At the r2SCAN on HSE06 geometries level, the O–Zn complex (O<sub>i</sub>–Zn<sub>Si</sub>) in Si (charge -1, spin 1/2, about Cs symmetry, nucleus: Si with 4 Si at 2.36 to 2.37 Å, 5.56 Å from the atom with the most spin) shows a Voronoi spin population of the atom of 0.056 electrons.